DFT results

| Compound | Case | Theory | Remark | Kinetic energy of the slab (at 0.8 fs) [eV] | Kinetic energy of the slab (at 5 fs) [eV] | Kinetic energy of the slab (at 9.2 fs) [eV] | Kinetic energy of the slab (at 13.4 fs) [eV] | Kinetic energy of the slab (at 18.9 fs) [eV] | Kinetic energy of the slab (at 25.7 fs) [eV] |
|---|---|---|---|---|---|---|---|---|---|
| β-Si3N4(0001) with 6.0 OH and 6.0 NH per nm² | one impact of a neutral 50 eV Ar atom, incident along the normal, aimed at a point 0.1 Å from the highest Si atom, on a line that passes 0.96 Å from O 1.2 Å above the top and 1.84 Å from H 1.1 Å above the top, slab at 0 K, depths below the host's highest atom, negative above it | r²SCAN molecular dynamics | one trajectory, not a mean | 0.00 | 0.00 | 0.03 | 1.07 | 10.64 | 17.13 |